{"formula": "InP", "sg": "F-43m", "case": "under a constant hydrostatic tension of 2 GPa, in tension along [111], other stresses relaxed, stress and strain counted from the hydrostatic state", "xc": "DFT-r2SCAN", "length of the most stretched In–P bond at 12.5% tensile strain [Å]": 2.861, "length of the most stretched In–P bond at 15% tensile strain [Å]": 2.962, "length of the most stretched In–P bond at 16.2% tensile strain [Å]": 3.019, "length of the most stretched In–P bond at 17.5% tensile strain [Å]": 3.082}